At the PBE+D3 level, CdSn5O6 (space group #6) (at 2.5 GPa) shows a density of states within about 0.4 eV of the Fermi level of 0.076 states/eV per atom.
At the MACE-MPA-0 (machine-learned potential) level, NiAgAl2 (space group R-3m) shows a volume of 14.6 Å³ per atom.
At the MACE-MPA-0 (machine-learned potential) level, ScAl3O6 (space group #146) shows a volume of 9.4 Å³ per atom.
According to PBE, Sc5AlN6 (space group #12) ((001) biaxial strain, ε = -1%) has a theoretical smallest direct gap of 0.182 eV.
At the PBE level, CdMnTe2 (space group R3m) (at 1.5 GPa) shows a largest spin moment on one atom of 4.144 μB.
According to PBEsol, ZrSnS4 (space group #115) (at 2 GPa) (remark: doubtful) has a density of states within about 0.2 eV of the Fermi level of 0.108 states/eV per atom.
At the r2SCAN level, Fe3CoPt4 (space group #12) shows a magnetic moment of 1.64 μB per atom.
According to HSE06@PBE, a two-dimensional (2D) nanosheet of GeSe has an electron affinity of 3.14 eV.
According to PBE+D3(BJ), MgSnO2 (space group #99) has a theoretical band gap of 1.46 eV.
According to MACE-MPA-0 (machine-learned potential), YScN2 (space group #123) has a bulk modulus of 184 GPa.
According to PBE, TiSi (space group #65) ((100) biaxial strain, ε = +1.2%) has a lowest optical phonon at the zone centre (negative if imaginary) of 96.20 cm⁻¹.
At the PBEsol level, LiPt6Mg (space group #123) (fixed LiPt6Zn cell) shows a theoretical band gap of 0.00 eV.
According to PBEsol, Cs2PbGeI6 (space group #225) has a formation energy of -1.10 eV per atom.
According to PET-OMat-S (machine-learned potential), NaLiMg2F6 (space group #38) ((100) plane strained biaxially by +2%, remaining dimensions unchanged) has an energy relative to the unstrained cell of 3.323 meV/atom and a mean in-plane stress, positive in tension of 2.254 GPa.
At the r2SCAN level, Li2AgF4 (space group #65) (remark: doubtful: the average over energy may be far from the value at the Fermi level itself, and can even change the other way) shows a density of states within about 0.2 eV of the Fermi level of 0.669 states/eV per atom.
At the MACE-MPA-0 (machine-learned potential) level, NaCa2LaTi4O12 (space group #111) ((100) biaxial strain, ε = -0.8%) shows an energy relative to the unstrained cell of 1.653 meV/atom and a mean in-plane stress, positive in tension of -2.877 GPa.
At the vdW-DF level, Mo4SSe7 (space group #8) (at 3 GPa) shows a theoretical smallest direct gap of 1.168 eV.
At the TASK level, cubic BSb shows a theoretical smallest direct gap of 3.109 eV.
According to PBE, ReW2O9 (space group #164) (uniaxial strain ε = -2% along [11-20]) has a density of states within about 0.4 eV of the Fermi level of 0.140 states/eV per atom, an energy relative to the unstrained cell of 3.890 meV/atom and a uniaxial stress, positive in tension of -4.419 GPa.
According to PET-OMat-S+D3(BJ) (machine-learned potential), Ag3SbSe3 (space group #161) has a lowest optical phonon at the zone centre (negative if imaginary) of 12.46 cm⁻¹.
According to revPBE, MgAl2O4 (space group #160) ((0001) biaxial strain, ε = -1.5%) has an electron effective mass of 0.39 electron masses.
At the PBE level, cubic AlF3 (uniaxial strain ε = +3% along [001]) shows an energy relative to the unstrained cell of 8.626 meV/atom and a uniaxial stress, positive in tension of 7.391 GPa.
According to LDA, α-Sr3P2O8 (space group #166) has a theoretical smallest direct gap of 5.838 eV.
At the r2SCAN level, CsCl-type FeAl (at 5 GPa) shows a magnetic moment of 0.38 μB per atom.